DD-PBE0 on HSE06 geometries predicts that the Si_Al-C_Al associate in alpha-aluminium oxide (R3̄c, rhombohedral) (charge -1, spin 1/2, about C1 symmetry, nucleus: Si with 3 O at 1.61 to 1.63 Å and 1 C at 1.79 Å, part of the defect, 1.79 Å from the atom with the most spin) (remark: the isotropic part lacks core polarization) has an isotropic ²⁹Si hyperfine coupling a of 9.41 MHz and an axial ²⁹Si hyperfine coupling b (A∥ = a + 2b) of -2.96 MHz.